Calculated properties

Compound, Symmetry, System, Method, Remark, Result
gaseous Hf(NH2)(NMe2), -, name: amido(dimethylamido)hafnium, PBE0-D3(BJ)//ωB97X-D3(BJ), not checked against measurements, vertical ionization energy 6.08 eV; adiabatic ionization energy 5.86 eV
wurtzite-structure AlN with 33.3% of its cation sites occupied by Lu, -, "(0001) film, ε_xx = ε_yy = +2%, single SQS cell (Al32Lu16N48)", r²SCAN+rVV10, this method missed its lab check, electromechanical coupling kt² 23.4 %
"shorted FeCAP made of (001)-oriented Pca21 HfO2 and (111)-oriented, nitrogen-terminated VN electrodes", -, "8 cation layers, rock-salt VN strained to match the film, abrupt interfaces, single domain, polarization referenced to cubic fluorite", r²SCAN+rVV10, not checked against measurements, lower principal strain of the electrode to fit the film (positive if tensile) 3.8 %; higher principal strain of the electrode to fit the film (positive if tensile) 4.1 %
"H-terminated Si(100)-(2×1), one H per dimer atom", -, "etch step (*Si)Si(OH)3 + H2O(g) + NH3(g) → *SiH + NH3(g) + Si(OH)4(g) (H2O breaking the last Si-Si back bond, with NH3 as the proton's relay; once the site has reacted with 2 H2O), cell area 1.18 nm²", transition-state theory on rev-vdW-DF2//r²SCAN+rVV10, r2SCAN+rVV10 missed its lab check on barriers, "log10 of the rate constant of crossing the barrier in s⁻¹ (from the adsorbed state, 25 °C) 1.1; log10 of the rate constant of crossing the barrier in s⁻¹ (from the adsorbed state, 250 °C) 5.5; log10 of the rate constant of crossing the barrier in s⁻¹ (from the adsorbed state, 600 °C) 7.9"
the reaction CH3C(O)NC* + O* → CH2C(O)NC* + OH* on Ru(10-15), -, -, harmonic transition-state theory on optB88-vdW//rev-vdW-DF2, "the same calculation in rev-vdW-DF2 missed its lab check on barriers; the barrier may be too low, as DFT didn't follow the whole path", "log10 of the forward rate constant in s⁻¹ (200 °C, per site at unit coverages) -2.2; log10 of the forward rate constant in s⁻¹ (300 °C, per site at unit coverages) 0.3; log10 of the forward rate constant in s⁻¹ (400 °C, per site at unit coverages) 2.1; log10 of the backward rate constant in s⁻¹ (300 °C, per site at unit coverages) 2.3"
wurtzite GaN, P63mc, "Si on Ga's site next to a vacancy of N, net spin 1 μB at charge +3 and 0 μB at charge +2, in a metastable form at charge +2", DFT-r2SCAN, one charge is never the lowest (negative U); the pair isn't bound at some charges; one charge would lose its carrier to a band; such values missed their lab check, "effective phonon energy (charge +3, along the +3/+2 configuration coordinate) 21 meV; relaxation energy (charge +2, from the geometry of charge +3) 0.92 eV; Huang Rhys factor (charge +2, from the geometry of charge +3) 33; effective phonon energy (charge +2, along the +3/+2 configuration coordinate) 25 meV; emission width at 0 K (electron capture at charge +3) 0.41 eV"
amorphous SiO2 film on amorphous InGaZnO4, -, "O atom (bonded to 1 H at 1.02 Å, 1 Si at 1.67 Å and 1 In at 2.14 Å; bonded to the added H; 1.3 Å into the amorphous SiO2 from the interface) at an O vacancy with added 2 H (charge +4; 0.8 Å into the amorphous SiO2 from the interface) in a stack", r²SCAN ΔSCF on HSE06 geometries, atoms' shifts narrowly missed their lab check; one small model of the interface; includes a wider rearrangement of the stack; the passivant doesn't stay bonded at the defect, core-level O 1s binding-energy shift (relative to the same atom without the defect) 4.32 eV
"fluorinated monoclinic HfO2(-111), with 18.3 F per nm²", -, "one impact of a neutral 15 eV Ar atom, incident along the normal, aimed at a point 0.1 Å from the middle of the widest gap between the top atoms, on a line that passes 1.73 Å from F 1.0 Å above the top and 1.85 Å from F 0.3 Å above the top, slab at 0 K, at the moment of the greatest force on the projectile", DFT-r2SCAN, "not checked against measurements; one trajectory, not a mean", potential energy (relative to the slab at rest and the projectile far away) 10.77 eV
reaction Rh(acac)3* → Rh(acac)2* + acac* on Rh(111) precovered with 2.5 CH3 per nm², -, "1.57 nm² cell, acac: acetylacetonate", RPBE//rev-vdW-DF2, "the layer rearranges into a higher form than its reference, and a lower one may exist; the search may have missed a lower arrangement of the layer; DFT didn't follow the whole path; the saddle is mainly another motion than the bond's breaking; the reactant is unbound in this method, so this means little", activation barrier from the adsorbed reactant 1.16 eV
"CoSi2 thermal ALD with alternating Co(CH2CHCH2)(CO)3 and Si3H8 pulses, Co(CH2CHCH2)(CO)3 first, on Si-terminated CoSi2(111)", -, "doses: 10 Pa for 2 s then 100 Pa for 10 s, with 5 s purges", a mean-field microkinetic model on rev-vdW-DF2 (worse than guessing on published processes), "this model missed its lab check; growth from the precursor alone may be false; the model has no sink for the precursor's carbon, so any that stays limits growth; self-limited growth, with solid SiC favoured", net Co growth per cycle (100 °C) 0.91 atoms/nm²; net Si growth per cycle (100 °C) 1.8 atoms/nm²
gas-phase dissociative ionization e⁻ + HfCp(OMe)2 → Hf(OMe)2⁺ + Cp + 2 e⁻, -, -, PBE0-D3(BJ)//ωB97X-D3(BJ), not checked against measurements, thermochemical threshold energy at 0 K 10.26 eV
(101) face of alpha-cristobalite SiO2 carrying 4.9 hydroxyls per square nanometre as single silanols, -, "Hf atom (in C8H22HfN3; bonded to 3 N, and to 2 O of the surface) of the adsorbed product of the step O-Hf(NEt2)3* + NH3 → O-Hf(NH2)(NEt2)2* + HNEt2 (earlier: Hf(NEt2)4 binds at O-H and loses NEt2 as HNEt2), areal coverage of 0.61 per square nanometer", HSE06 ΔSCF on r²SCAN+rVV10 geometries, "its lab check passed, but had no case like this; its calibration, in a metal, may not carry over; the product may have lower forms; less sure for a transition metal in a compound", "core-level Hf 4f7/2 binding energy (from the vacuum level of the adsorbate-free surface, calibrated to one measured line) 20.99 eV"
fluorine substituting for oxygen in amorphous Ga2O3, -, "charge state +1, F⁻ ion bound to Ga (1.89 Å), Ga (2.07 Å) and Ga (2.34 Å)", DFT-r2SCAN, a learned potential made the glass; a lower form of another sort isn't counted, "highest harmonic wavenumber of the defect's atoms, with the host held 484 cm-1; Bader charge of that F -0.80 e"
bare W(110) slab, -, "C atom (bonded to H and 2 C, and to W of the surface; C-C 1.43 to 1.46 Å, C-surface W 2.52 Å; one of 3 alike) of intact adsorbed benzene, areal coverage of 0.88 per square nanometer", PBEsol ΔSCF on r²SCAN+rVV10 geometries, not checked against measurements, "core-level C 1s binding-energy shift (relative to C bonded to H and 2 C in gaseous C6H6, after adding the adsorbate-free surface's work function) -0.87 eV"
an isolated pair of neutral Tc and W atoms, -, "lowest electronic state found, relative to the separate atoms", scalar-relativistic LDA, not checked against measurements, interaction energy (0.8 Å apart) 619.7 eV; interaction energy (0.9 Å apart) 361.1 eV; interaction energy (1 Å apart) 211.3 eV
β-Si3N4(0001) covered with NH2 (6.0 nm⁻²) and NH (6.0 nm⁻²), -, "band of the N-H stretch of weakly hydrogen-bonded NH bonded to two Si (one mode per cell) at the reacting site before the step N-H* + SiMe3Cl → N-SiMe2Cl* + CH4, simulation cell of 1.5 nm²", DFT-PBEsol, not checked against measurements, "infrared intensity (per cell, field normal to the surface) 18 km/mol"